monolayer boron phosphide on a polar monolayer of CuInP2Se6, 2×2 on 1×1 cells, the polar layer strained to fit, the polar layer's dipole towards boron phosphide, which lies on its side with the Cu by r2SCAN+rVV10 (remark: not checked against measurements) => valence band offset (boron phosphide's edge minus the polar layer's) 0.207 eV, valence band edge of boron phosphide relative to the vacuum below the polar layer -5.776 eV, conduction band offset (boron phosphide's edge minus the polar layer's) -0.180 eV, conduction band edge of boron phosphide relative to the vacuum below the polar layer -4.732 eV